First-principles data

Interstitial O in Rb2CdO2 in I4/mmm was studied in r2SCAN, where its binding energy of one added O atom equals -0.54 eV, its volume that one added O atom takes up equals 15.6 Å³ and its change of the cell's net moment with one O atom added equals 0.00 μB.